According to HSE06-D3(BJ)//r2SCAN+rVV10 with a ωB97M-V cluster correction, the etch step (*O)2SiF2 + HF(g) + HF(g) → (*O)SiF3 + *OH + HF(g) (HF breaking the Si-O back bond, with a second HF as the proton's relay; once the site has reacted with 2 HF) on α-quartz SiO2(0001) with a bare, siloxane-reconstructed surface (simulation cell of 1.44 nm²) (remark: not checked against measurements) has a co-adsorption energy of both molecules before reaction (negative if bound) of -0.71 eV, a reaction energy (from the separated reactants to the separated products) of -0.27 eV and a reaction energy (from the separated reactants to the adsorbed products, before desorption) of -0.60 eV.
At the HSE06-D3(BJ)//r2SCAN+rVV10 with a ωB97M-V cluster correction level, the etch step (*N)SiF3 + HF(g) + H2O(g) → *NH + H2O(g) + SiF4(g) (HF breaking the last Si-N back bond, with H2O as the proton's relay; once the site has reacted with 2 HF; the site also has a dative bond to *NH2) on (10-10) face of beta-Si3N4 carrying 4.5 NH2 and 4.5 NH groups per square nanometer (simulation cell of 1.32 nm²) (remark: not checked against measurements) shows a co-adsorption energy of both molecules before reaction (negative if bound) of -1.46 eV, a reaction energy (from the separated reactants to the separated products) of -0.31 eV, a reaction energy (from the separated reactants to the adsorbed products, before desorption) of -1.86 eV and a desorption energy of both gaseous products of 1.55 eV.